crystal & symmetry & case & functional & result \\
\hline
Ga$_2$LuN$_3$ & Imm2 & - & PBEsol & v$_t$ (polycrystal) 2.711 km/s; elastic Debye temperature θ$_D$ 386.5 K \\
BSeCl & Amm2 & -1% uniaxial strain along [010] & HSE06+D3 & calculated energy gap 2.9 eV \\
TiZr$_2$Se$_3$H$_3$I$_3$ & Cm & - & MS-B86bl & electron effective mass 0.99 m₀ \\
InBa$_2$PO$_6$ & Fm$\bar{3}$m & - & LDA & lowest zone-center optical phonon frequency (negative if imaginary) 147.2 1/cm \\